Simulation summary

At the DFT (r2SCAN) level, substoichiometric polar Pca2_1 HfO2 with uncompensated oxygen vacancies occupying 3.12% of the O sublattice ((111) film, 0% biaxial strain, Hf32O62 supercell, uniform switching with polar and spacer layers exchanging roles) (remark: not checked against measurements) shows an energy offset of the reversed-polarization state from the starting state, without dopant migration of 14.8 meV per formula unit and a switched charge density along c divided by two (Ps) of 52.6 μC/cm2.

According to r²SCAN + T-matrix and Boltzmann transport, germanium-site iridium (Ir_Ge) in zinc-blende Ge0.5Si0.5 (ordered model, charge q = 0, spin moment 1 μB per defect, n_def = 1×10²⁰ cm⁻³) (remark: this method missed its lab check; leaves out scattering by the defect's spin or reorientation; the real, disordered material conducts heat much less well) has a mean phonon-defect scattering rate at 0.5 THz (force-constant perturbation only) of 0.11 ns⁻¹, a mean phonon-defect scattering rate at 1 THz (force-constant perturbation only) of 2.4 ns⁻¹, a mean phonon-defect scattering rate at 1.5 THz (force-constant perturbation only) of 28 ns⁻¹, a mean phonon-defect scattering rate at 2 THz (force-constant perturbation only) of 200 ns⁻¹, a mean phonon-defect scattering rate at 3 THz (force-constant perturbation only) of 56 ns⁻¹ and a mean phonon-defect scattering rate at 4 THz (force-constant perturbation only) of 53 ns⁻¹.

According to LAK on r²SCAN geometries, an O atom (bonded to 3 Ga; 3.22 Å from the defect) at an O vacancy with one H 3.5 Å away (charge -1; as H on metal; the missing O was bonded to 2 Ga and 1 Zn; the metals nearest to the vacant site are Ga at 1.3 Å, Ga at 1.8 Å, Zn at 2.1 Å, Ga at 3.2 Å and Ga at 3.5 Å) in amorphous Ga-Zn-O with Ga:Zn = 2:1 (remark: such values missed their lab check; a learned potential made the glass; metals trap two of the electrons) has a ¹⁷O quadrupolar coupling constant C_Q of 4.85 MHz.

According to rev-vdW-DF2, ring-opening reaction of cyclo[CCCHCCH(O)CH]* to adsorbed CHCCCHCCHO over Ir(100) (remark: not checked against measurements) has an energy of reaction with all species adsorbed separately of -1.77 eV.

At the hybrid DFT (HSE06) level, a complex of a hydrogen interstitial and silicon-site phosphorus (H_i–P_Si) in α-quartz silicon dioxide (space group P3_221, no. 154) (spin state with total moment 1 μB for defect charge +1 and 0 μB for defect charge 0, metastable form of the defect at charge 0) (remark: it has rearranged away from the named sites; one charge is never the lowest (negative U); such energies were too low in their lab check) shows an Eem^vert (e⁻ capture, initial q = +1) of 3.04 eV, an optical ionization energy (vertical) for electron detrapping from charge 0 of 6.86 eV, a vertical PL energy, valence band hole captured by the defect at q = 0 of 0.97 eV and a vertical absorption energy for exciting a valence band electron to the defect at charge +1 of 4.78 eV.

According to DD-PBE0 on HSE06 geometries, a complex of a vacant aluminum site and aluminum-site zirconium (Va_Al–Zr_Al) in wurtzite aluminum nitride (space group P6_3mc, no. 186) (charge +1, spin 3/2, about Cs symmetry, nucleus: N with 2 Al at 1.84 to 1.85 Å and 1 Zr at 1.96 Å, 3.27 Å from the atom with the most spin) (remark: the ground state is unsure; the sign means little, as η is near 1) has a quadrupolar coupling constant CQ for nitrogen-14 of -1.56 MHz.

According to r²SCAN+rVV10, the band of the C-H stretch of CH bonded to two C (2 modes per cell) at the reacting site after the step Si-H* + Ir(acac)3 → Si-Ir(acac)2* + Hacac on (2×1)-reconstructed Si(100) surface with each dimer atom capped by a single H (simulation cell of 1.2 nm²) (remark: the product may have lower forms) has an average length of the stretching bonds of 1.083 Å and an axial component of the bond's Cartesian interatomic force constant of 32.5 eV/Å².

At the hybrid DFT (HSE06) level, an O vacancy near the interface of m-ZrO2(001) on a-SiO2 (interface 2, 0.8 Å deep in monoclinic ZrO2, 2 bonds to Zr) (remark: one site in one model) shows a net magnetic moment (spin only) in charge state +2 of 0.00 μB and a minimum zirconium–zirconium separation across the vacancy in the +2 charge state of 4.18 Å.

According to HSE06 on r²SCAN geometries, an O atom (bonded to 1 In and 3 Zn; 3.18 Å from the defect) at interstitial H (charge -1; as a hydroxyl; nearest metals Zn at 2.3 Å, In at 2.5 Å, In at 2.7 Å, In at 2.8 Å and In at 2.9 Å) in amorphous In-Zn oxide (In:Zn = 2:1) (remark: such values missed their lab check; a learned potential made the glass; it may ionize in a larger cell; metals trap two of the electrons, and in HSE06 such forms are almost never as stable as charge +1) has a ¹⁷O quadrupolar coupling constant C_Q of -2.53 MHz.

At the hybrid DFT (HSE06) level, a silicon monovacancy near the interface of Al2O3 with the (001) face of silicon (3.0 Å into the Si from interface 2, the lower (001) face of Si against Al2O3, at a site bonded to 4 Si) (remark: one site in one model; includes a wider rearrangement of the stack; this method missed its lab check) shows a vertical (Franck–Condon) transition level from charge state -1 to -2, above EV of Si of 1.04 eV, a relaxation energy after the vertical transition from charge -1 to -2 of 0.24 eV, a vertical (Franck–Condon) transition level from charge state -2 to -1, above EV of Si of 0.57 eV, a relaxation energy after the vertical transition from charge -2 to -1 of 0.24 eV and a mass-weighted displacement ΔQ between charge states -1 and -2 of 2.3 amu^½ Å.

At the DFT (r2SCAN) level, the recoil ejection of SiH from the surface of fully H-passivated, Si-terminated 4H-SiC(0001), one H per top Si (SiH launched as a whole along the outward normal, its Si having 3 bonds to surface C and lying 1.49 Å below the outermost atom, 0.98 nm² surface cell, T = 0 K) (remark: not checked against measurements) shows a neutral SiH removal energy at frozen geometry of 10.27 eV.

According to PBEsol on HSE06 geometries, a complex of hafnium-site tantalum and hafnium-site indium (Ta_Hf–In_Hf) in monoclinic hafnia (charge -1, spin 1/2, about C1 symmetry, nucleus: Hf with 7 O at 2.05 to 2.25 Å, 3.43 Å from the atom with the most spin) (remark: hardly checked against measurements for such a metal; the isotropic part lacks core polarization) has an A_iso(¹⁷⁷Hf) of 10.6 MHz and an axial part (A∥ − A_iso)/2 of the ¹⁷⁷Hf hyperfine tensor of 0.52 MHz.

According to PBEsol on rescaled r²SCAN geometries, a carbon interstitial (C_i) in TiAlN2 (space group I4_1/amd, no. 141) (energetically preferred site, relative to C in diamond) (remark: not checked against measurements) has an energy of solution ΔE_sol (ZPE not included) of 4.87 eV.

According to optB88-vdW//rev-vdW-DF2, the reaction SiH3Cl* → SiH2Cl* + H* on Ni/Si-terminated NiSi(111) precovered with 1.9 dmap per nm² (1.54 nm² cell, dmap: 1-dimethylamino-2-propoxide) (remark: the same calculation in rev-vdW-DF2 missed its lab check on clean surfaces' barriers; the layer has a lower arrangement that the search missed; it binds differently on the clean surface; the clean surface's cell may differ in width; the clean surface's value is doubtful) has a transition-state energy relative to that on the clean surface, both referenced to the gas phase of -0.36 eV.

At the G0W0@ωB97X-D3(BJ)//ωB97X-D3(BJ) level, gaseous GeHMe (name: hydrido(methyl)germanium) shows a negative of the energy of occupied level 1 relative to vacuum, counted from the highest, degenerate levels grouped of 8.8 eV, a negative of the energy of occupied level 2 relative to vacuum, counted from the highest, degenerate levels grouped of 11.0 eV, a negative of the energy of occupied level 3 relative to vacuum, counted from the highest, degenerate levels grouped of 14.3 eV and a negative of the energy of occupied level 4 relative to vacuum, counted from the highest, degenerate levels grouped of 16.5 eV.

At the r²SCAN+rVV10 level, the reaction Co(C5H5)(CO)* → Co(C5H5)* + CO* (further dissociation; following CoCp(CO)2 → Co(C5H5)(CO)* + CO*; the grafted Co is bonded to four Ta of the surface) on Ta(110) clean surface (surface supercell of 1.23 nm²) (remark: not checked against measurements; a structure isn't fully relaxed; the saddle may be that of another motion) shows an Ea of 0.90 eV and a backward reaction barrier of 1.03 eV.

At the HSE06 ΔSCF on r²SCAN+rVV10 geometries level, an S atom (in F4S; bonded to 4 F) of reacted SF6 (split into F4S (on La) and 2 × F (on La)) on bare h-La2O3(0001) (θ = 0.83 nm⁻²) (remark: its lab check passed, but had no case like this; other products may be lower; a little less sure, as it converged slowly; functionals disagree widely) shows a binding energy Eb of the sulfur 2p3/2 level with respect to the vacuum level of the surface without adsorbates (calibrated to one measured line) of 175.29 eV.

At the RPBE on r²SCAN+rVV10 geometries level, a short-circuited Mo(110)/Hf0.5Zr0.5O2(001)/Mo(110) capacitor with a polar Pca2_1 film (8 cation planes thick, ordered alloy, bcc Mo strained to fit the film, abrupt single-domain model, polarization counted from cubic fluorite, with Sr in place of all the outermost cations and 1 O removed for each outermost cation at its top interface) (remark: not checked against measurements) shows a ferroelectric modulation of the two-interface mean electron barrier (P↑ minus P↓) of 0.38 eV and an energy of the up-polarized state relative to the down-polarized state of -0.26 J m⁻².

At the rev-vdW-DF2 level, pyridine adsorbed on TiN(111), with a full layer of F in the places of the next N (molecular adsorption, coverage 1.08 nm⁻²) (remark: not checked against measurements; an idealized termination) shows a ΔE_ads (negative means binding) of -0.36 eV.

According to binary-encounter-Bethe (BEB) theory on G0W0 levels//ωB97X-D3(BJ), gaseous TiMe4 (name: tetramethyltitanium) (remark: not checked against measurements) has a maximum total electron-impact ionization cross section of 18.0 Å² and an energy of the electron-impact ionisation cross-section maximum of 70 eV.

According to harmonic transition-state theory on RPBE//rev-vdW-DF2, the reaction Ta(CH3)3(NH2)Cl2* + H* → Ta(CH3)2(NH2)Cl2* + CH4* on N-terminated ε-TaN(10-11) (remark: a bond is so stretched that an adsorbate may be little more than its pieces; a pose with a barely broken bond is lower; the barrier may be far too high, as the path may not begin at the reactant's lowest pose; the path may not begin at the reactant's pose; no saddle, as the path falls straight to the products) has a log10 of the site-normalized forward rate constant in s⁻¹ at unit coverages, 200 °C of -1.6, a log10 of the site-normalized forward rate constant in s⁻¹ at unit coverages, 300 °C of 0.9 and a log10 of the site-normalized forward rate constant in s⁻¹ at unit coverages, 400 °C of 2.6.

According to LAK on r²SCAN geometries, BP (F-43m) with 6.25% of the P atoms replaced by C (2.7×10²¹ cm⁻³) (periodic dopants in the neutral charge state, lattice vectors of the r2SCAN-relaxed undoped host, spin-orbit effects omitted) (remark: the same calculation in HSE06 missed its lab check) has a computed host band gap change from the same number of free holes alone (jellium countercharge, no dopant atoms) of 0.041 eV, a Drude effective mass of the pure host with as many valence-band holes on a homogeneous negative background of 0.450 m₀ and an unscreened Drude plasma frequency of the pure host with equivalent jellium-compensated hole doping of 2.86 eV.

At the r²SCAN+rVV10 level, an O atom (in C8H10O2Ru; bonded to C; the higher in binding energy of 2 such) of the adsorbed product of the step Ru(dmbd)(CO)3 → Ru(dmbd)(CO)2* + CO* (dmbd = 2,3-dimethylbutadiene) on Pt(111) surface with a 1/4 ML (2×2) oxygen overlayer in fcc hollow sites (θ = 0.94 nm⁻²) (remark: the program warned about the relaxation's electronic state; the product may have lower forms) shows a bonded O–C distance of 1.17 Å and a height above the topmost non-hydrogen atom of the adsorbate-free surface of 1.7 Å.

At the DFT-PBEsol level, a coherent periodic TiO2/SiO2 multilayer in the anatase structure with (100)-oriented layers (2 and 1 cation planes in turn, stress-free, space group P1, the ideal anatase cell's axes) (remark: not checked against measurements) shows a lattice parameter a of 3.505 Å, a b lattice parameter of 3.766 Å, a c-axis lattice constant of 10.070 Å, a V per formula unit of 33.22 Å^3 and a max. cell-angle deviation from 90° of 0.5 deg.

According to r²SCAN+rVV10, a single Rh adatom at a triangular-microfacet step edge (B step) on the (0001) face of Hf (remark: the slab's magnetism may be an artefact) has a step-foot site energy referenced to the terrace of -0.646 eV.

At the ωB97M-V/SMD//B3LYP-D4 level, the second TS in the H3O⁺-mediated acidic hydrolysis of the In-Sb linkage of In(OH)2(H2O)-SbH2, an InSb cluster, in water (3 further explicit waters, etchant at 1 mol/L, hydrolysis; at this point: In-Sb breaks) shows a bond order (Wiberg) of the In–Sb linkage to the departing fragment of 0.15.

At the RPBE//rev-vdW-DF2 level, the reaction MoCp2Cl2(g) + 5/4 NH3(g) → Mo(s) + 7/4 CpH(g) + 5/4 HCN(g) + 2 HCl(g) (remark: this method missed its lab check, putting depositions too far uphill) shows an electronic energy of reaction of 2.82 eV, a free energy change of the reaction at 200 °C, 1 bar of each gas of 0.28 eV, a free energy change of the reaction at 300 °C, 1 bar of each gas of -0.16 eV and a free energy change of the reaction at 400 °C, 1 bar of each gas of -0.60 eV.

According to r²SCAN on r²SCAN+rVV10 geometries, the adsorbed product of the step N2H4 → NH2* + NH2* (N2H4 dissociates at its N-N bond) on clean Cu(110) surface (θ = 0.93 nm⁻²) (remark: the product may have lower forms) has a WF after adsorption of 4.03 eV.

At the hybrid DFT (HSE06) level, interstitial As in zinc-blende GaAs (space group F-43m) (net spin 1 μB at charge 0 and 0 μB at charge -1, in a metastable form at charge 0) (remark: such barriers missed their lab check, and real ones can be far lower) shows a Marcus barrier for hole capture in charge state -1 of 0.32 eV.

At the DFT (r2SCAN) level, an O atom (bonded to 2 In and 1 Ga at 1.82 to 2.15 Å) in amorphous In-Ga-O with In:Ga = 1:2 (defect-free, melt-quenched sample 6) (remark: such values missed their lab check; a learned potential made the glass) shows a ¹⁷O quadrupolar coupling constant C_Q of 5.21 MHz and a quadrupolar asymmetry of 0.04.

According to PBEsol on r²SCAN+rVV10 geometries, an unsupported ZnO(110) film (NaCl structure, Fm-3m, 10 cation layers) ((2×2) cell, 3 H2O(ads)/51 Å² on each side) (remark: the same calculation in r2SCAN+rVV10 missed its lab check) has a surface energy σ (mean of both faces, relative to the crystal and free H2O at 0 K) of -0.04 J m⁻² and a ΔE per adsorbed H2O with respect to the clean film (negative when adsorption is favored) of -1.756 eV.

According to r²SCAN + harmonic transition-state theory, B migration by the interstitial mechanism in NbC (space group Fm-3m) (under 1 bar each of B2H6 and H2, as if the solution stayed dilute and no compound formed) (remark: not checked against measurements; the defect's cell may have distorted, which slightly raises its energy) has a log10 permeability in atoms/(m·s) at 100 °C of -32.3, a log10 permeability in atoms/(m·s) at 400 °C of -5.6 and a log10 permeability in atoms/(m·s) at 800 °C of 6.9.